Computed values

Cs2CeI4Cl2 [C2/m] by r2SCAN+rVV10 → electron density-of-states effective mass 34 m_e, effective density of states at the conduction band edge at 300 K 5.1e+21 cm⁻³, energy separation to the next conduction band 0.13 eV, valence-band hole effective mass 1.9 m_e, m$_{h}$* (DOS) 5.5 m_e, valence-band effective DOS at 300 K 3.2e+20 cm⁻³
weberite-type Sm$_{3}$TaO$_{7}$ [Cmcm] by DFT (r2SCAN) → electron density-of-states effective mass 5.9 m_e, effective density of states at the conduction band edge at 300 K 3.6e+20 cm⁻³, energy separation to the next conduction band 0.01 eV, valence-band hole effective mass 1.8 m_e, m$_{h}$* (DOS) 2.2 m_e, valence-band effective DOS at 300 K 8.4e+19 cm⁻³
Hg2TeO3 [Pma2] by r2SCAN+rVV10 → electron density-of-states effective mass 0.64 m_e, effective density of states at the conduction band edge at 300 K 1.3e+19 cm⁻³, energy separation to the next conduction band 0.19 eV, valence-band hole effective mass 0.86 m_e, m$_{h}$* (DOS) 1.1 m_e, valence-band effective DOS at 300 K 3.1e+19 cm⁻³
Cs$_{3}$LaEr$_{2}$Se$_{6}$ [C2/m] by r2SCAN+rVV10 → electron density-of-states effective mass 1.2 m_e, effective density of states at the conduction band edge at 300 K 3.3e+19 cm⁻³, energy separation to the next conduction band 0.46 eV, valence-band hole effective mass 0.91 m_e, m$_{h}$* (DOS) 1.6 m_e, valence-band effective DOS at 300 K 5.3e+19 cm⁻³
BaAg$_{2}$S$_{2}$ [P-3m1] by DFT (r2SCAN) → electron density-of-states effective mass 0.22 m_e, effective density of states at the conduction band edge at 300 K 2.5e+18 cm⁻³, energy separation to the next conduction band 1.63 eV, valence-band hole effective mass 0.86 m_e, m$_{h}$* (DOS) 1.6 m_e, valence-band effective DOS at 300 K 5.1e+19 cm⁻³
Ca2YMoO6 [C2/m] by r2SCAN+U → electron density-of-states effective mass 2.5 m_e, effective density of states at the conduction band edge at 300 K 1e+20 cm⁻³, energy of the next same-spin conduction band above the lowest conduction band 0.13 eV, valence-band hole effective mass 7.6 m_e, m$_{h}$* (DOS) 11 m_e, valence-band effective DOS at 300 K 9.6e+20 cm⁻³
Li$_{4}$RhOsO$_{6}$ [C2] by DFT (r2SCAN) → electron density-of-states effective mass 7.0 m_e, effective density of states at the conduction band edge at 300 K 4.6e+20 cm⁻³, energy of the next same-spin conduction band above the lowest conduction band 0.20 eV, valence-band hole effective mass 13 m_e, m$_{h}$* (DOS) 8.6 m_e, valence-band effective DOS at 300 K 6.4e+20 cm⁻³
Ca$_{3}$Ge$_{2}$As$_{4}$ [P2$_{1}$/c] by DFT (r2SCAN) → electron density-of-states effective mass 1.3 m_e, effective density of states at the conduction band edge at 300 K 3.9e+19 cm⁻³, energy separation to the next conduction band 0.00 eV, valence-band hole effective mass 0.59 m_e, m$_{h}$* (DOS) 0.62 m_e, valence-band effective DOS at 300 K 1.2e+19 cm⁻³
C$_{5}$H$_{8}$N$_{2}$O$_{3}$ [P2$_{1}$] by r2SCAN+rVV10 → electron density-of-states effective mass 5.8 m_e, effective density of states at the conduction band edge at 300 K 3.5e+20 cm⁻³, energy separation to the next conduction band 0.26 eV, valence-band hole effective mass 6.0 m_e, m$_{h}$* (DOS) 5.9 m_e, valence-band effective DOS at 300 K 3.6e+20 cm⁻³
bismuth thiochloride (BiSCl) [Pnma] by r2SCAN+rVV10 → electron density-of-states effective mass 1.6 m_e, effective density of states at the conduction band edge at 300 K 4.9e+19 cm⁻³, energy separation to the next conduction band 0.08 eV, valence-band hole effective mass 1.5 m_e, m$_{h}$* (DOS) 4.1 m_e, valence-band effective DOS at 300 K 2.1e+20 cm⁻³
Y(BH4)3 [Fm-3c] by DFT (r2SCAN) → electron density-of-states effective mass 3.7 m_e, effective density of states at the conduction band edge at 300 K 1.8e+20 cm⁻³, energy separation to the next conduction band 0.00 eV, valence-band hole effective mass 1.4 m_e, m$_{h}$* (DOS) 3.0 m_e, valence-band effective DOS at 300 K 1.3e+20 cm⁻³
Li2Cr2TiS6 [C2/m] by DFT (r2SCAN) → electron density-of-states effective mass 5.3 m_e, effective density of states at the conduction band edge at 300 K 3.1e+20 cm⁻³, energy of the next same-spin conduction band above the lowest conduction band 0.00 eV, valence-band hole effective mass 1.0 m_e, m$_{h}$* (DOS) 2.2 m_e, valence-band effective DOS at 300 K 8.2e+19 cm⁻³
Dy$_{3}$Cu$_{3}$Sb$_{4}$ [I-43d] by DFT (r2SCAN) → electron density-of-states effective mass 0.41 m_e, effective density of states at the conduction band edge at 300 K 6.5e+18 cm⁻³, energy separation to the next conduction band 0.00 eV, valence-band hole effective mass 0.89 m_e, m$_{h}$* (DOS) 4.0 m_e, valence-band effective DOS at 300 K 2e+20 cm⁻³
CsRbNaBi [P-3m1] by r2SCAN+rVV10 → electron density-of-states effective mass 0.13 m_e, effective density of states at the conduction band edge at 300 K 1.2e+18 cm⁻³, energy separation to the next conduction band 1.55 eV, valence-band hole effective mass 2.4 m_e, m$_{h}$* (DOS) 4.1 m_e, valence-band effective DOS at 300 K 2.1e+20 cm⁻³
KGeIO$_{6}$ [P312] by DFT (r2SCAN) → electron density-of-states effective mass 0.69 m_e, effective density of states at the conduction band edge at 300 K 1.4e+19 cm⁻³, energy separation to the next conduction band 3.23 eV, valence-band hole effective mass 19 m_e, m$_{h}$* (DOS) 34 m_e, valence-band effective DOS at 300 K 4.9e+21 cm⁻³
C$_{18}$H$_{20}$N$_{4}$O$_{6}$ [P-1] by r2SCAN+rVV10 → electron density-of-states effective mass 8.3 m_e, effective density of states at the conduction band edge at 300 K 5.9e+20 cm⁻³, energy separation to the next conduction band 1.16 eV, valence-band hole effective mass 8.8 m_e, m$_{h}$* (DOS) 9.6 m_e, valence-band effective DOS at 300 K 7.5e+20 cm⁻³